Simulation summary

Compound  Space group  System  Theory  Remark  Axial component b of the ¹⁸¹Ta hyperfine tensor (A∥ = A_iso + 2b) [MHz]
polar orthorhombic hafnium oxide  Pca21  nearest-neighbor Ta_Hf–Sc_Hf pair, charge +1, spin 1/2, about C1 symmetry, nucleus: Ta with 7 O at 1.89 to 2.21 Å, part of the defect, 3.48 Å from the atom with the most spin  hybrid DFT (HSE06)  transition-metal guests' couplings missed their lab check; the electron may be partly the host's own; the isotropic part lacks core polarization; in a test radical the isotropic part was over 25% off the all-electron value  0.13